Task: estimate the rVV10 result for W2Mo2Si6GeC9 (Cm) (far pair).
Answer: mean density of states in a window of roughly ±0.4 eV centred on EF 0.391 states/eV per atom